First-principles data

Formula, Space group, Method, Result
Ca₂CuMoN₂, #47, PET-OMat-S (machine-learned potential), isotropic shear modulus μ (Hill approximation) 45.37 GPa; VRH Young's modulus 115.0 GPa; Poisson's ratio (Hill) 0.267; aggregate compressional wave velocity VP 5.654 km s⁻¹; transverse sound velocity vt of the polycrystalline aggregate 3.186 km s⁻¹; θD from the mean sound velocity 413.9 K
Cu₃PSe₄, #121, SevenNet-0 (machine-learned potential), isotropic shear modulus μ (Hill approximation) 15.09 GPa; VRH Young's modulus 41.95 GPa; elastic modulus C11 74.86 GPa; elastic modulus C12 57.07 GPa; elastic modulus C13 56.94 GPa; elastic modulus C33 80.01 GPa
RhNiAl2, Fm-3m, SevenNet-l3i5 (machine-learned potential), isotropic shear modulus μ (Hill approximation) 35.51 GPa; VRH Young's modulus 99.55 GPa; E − E(P4/mmm) -26.44 meV atom⁻¹; Poisson's ratio (Hill) 0.402
CuGa₂S₄, #82, MACE-MPA-0 (machine-learned potential), isotropic shear modulus μ (Hill approximation) 19.76 GPa; VRH Young's modulus 50.62 GPa; elastic modulus C11 49.64 GPa; elastic modulus C12 29.81 GPa; elastic modulus C13 32.48 GPa; elastic modulus C33 59.47 GPa
Al₂BaS₄, #97, PET-OMAD-S (machine-learned potential), isotropic shear modulus μ (Hill approximation) 19.49 GPa; VRH Young's modulus 48.94 GPa; elastic modulus C11 54.38 GPa; elastic modulus C12 15.46 GPa; elastic modulus C13 18.03 GPa; elastic modulus C33 99.69 GPa
KRbTe₅, #8, PET-OMat-S (machine-learned potential), isotropic shear modulus μ (Hill approximation) 6.62 GPa; VRH Young's modulus 16.79 GPa; Poisson's ratio (Hill) 0.267; aggregate compressional wave velocity VP 2.154 km s⁻¹; transverse sound velocity vt of the polycrystalline aggregate 1.214 km s⁻¹; θD from the mean sound velocity 117.3 K
Al₂AsSb, #156, PET-OMAD-S (machine-learned potential), isotropic shear modulus μ (Hill approximation) 29.39 GPa; VRH Young's modulus 75.24 GPa; elastic modulus C11 97.01 GPa; elastic modulus C12 40.06 GPa; elastic modulus C13 31.17 GPa; elastic modulus C33 115.1 GPa
Hg₅Se₂Te₃, #160, LDA, isotropic shear modulus μ (Hill approximation) 14.24 GPa; VRH Young's modulus 38.99 GPa; elastic modulus C11 73.49 GPa; elastic modulus C12 39.79 GPa; elastic modulus C13 34.98 GPa; elastic modulus C33 78.44 GPa
TaRuCoCu, F-43m, PET-OMat-S (machine-learned potential), isotropic shear modulus μ (Hill approximation) 43.86 GPa; VRH Young's modulus 122.7 GPa; elastic modulus C11 215.7 GPa; elastic modulus C12 195.5 GPa; elastic modulus C44 102.8 GPa; Poisson's ratio (Hill) 0.399
Zn2Hf2SO5, P1, MACE-MPA-0 (machine-learned potential), isotropic shear modulus μ (Hill approximation) 59.02 GPa; VRH Young's modulus 156.5 GPa; largest normal-mode wavenumber at the simulation cell's Brillouin-zone center 681.7 cm⁻¹; Poisson's ratio (Hill) 0.326; aggregate compressional wave velocity VP 5.493 km s⁻¹; transverse sound velocity vt of the polycrystalline aggregate 2.790 km s⁻¹
KLiMgSe₂, #119, PET-OMAD-S (machine-learned potential), isotropic shear modulus μ (Hill approximation) 10.25 GPa; VRH Young's modulus 26.76 GPa; elastic modulus C11 57.23 GPa; elastic modulus C12 7.16 GPa; elastic modulus C13 9.97 GPa; elastic modulus C33 39.50 GPa
Al₂GaN₄Y, #25, PET-OMat-S (machine-learned potential), isotropic shear modulus μ (Hill approximation) 75.71 GPa; VRH Young's modulus 195.3 GPa; Poisson's ratio (Hill) 0.290; aggregate compressional wave velocity VP 7.595 km s⁻¹; transverse sound velocity vt of the polycrystalline aggregate 4.132 km s⁻¹; θD from the mean sound velocity 590.1 K